formula & symmetry & method & width of the photon-energy range with hyperbolic dispersion [eV] & average interband ε₂ between 800 and 2500 nm \\
\hline
Ba2SrCaPd & P4/mmm & r2SCAN & 0.00 & 25 \\
CaMg2Zn & Cmcm & r2SCAN & 0.00 & 43 \\
SrIrPd2Ga4 & R-3m & r2SCAN & 0.00 & 22 \\
Y2Mg2Ag & I4/mmm & r2SCAN & 0.00 & 35 \\
Y4ZnGa3 & P4/mmm & r2SCAN & 0.00 & 21 \\
Ba2Au6ZnSn & C2/m & r2SCAN & 0.00 & 41 \\
Sc3Mg2Hf2 & Cmmm & r2SCAN & 0.00 & 36 \\
Ta8W2Ru & C2/m & r2SCAN & 0.00 & 44 \\
Ba2MgPtAu & P4/nmm & r2SCAN & 0.00 & 19 \\
SrPd2In2 & C2/m & r2SCAN & 0.00 & 33 \\
Sc2TiPt2In3 & Amm2 & r2SCAN & 0.00 & 37 \\
AuHf4N3 & P6_3/mmc & r2SCAN & 0.00 & 53 \\
Pt3In2Si & Cmcm & r2SCAN & 0.16 & 30 \\
Sr3Pd4Sn2As2 & P-3m1 & r2SCAN & 0.20 & 27 \\
Ni6ZnB2 & Immm & r2SCAN & 0.00 & 58 \\
Ca2ZrPt3Si4 & P-4m2 & r2SCAN & 0.00 & 31 \\
Ni4Zn5Ga & C2/m & r2SCAN & 0.00 & 38 \\
Ni7AlSb2As2 & I4/mmm & r2SCAN & 0.00 & 50 \\
ZrTa2Nb & P4/mmm & r2SCAN & 0.00 & 37 \\
EuPb & P4/mmm & r2SCAN & 0.00 & 32 \\
Ba2Ag3Zn4Sn & P-4m2 & r2SCAN & 0.00 & 43 \\
Ca3Pd2Ag & P4/mmm & r2SCAN & 0.00 & 33 \\
Sr2IrPd3Sn4 & P-4m2 & r2SCAN & 0.00 & 36 \\
Y2CoIrAl4 & Amm2 & r2SCAN & 0.00 & 29 \\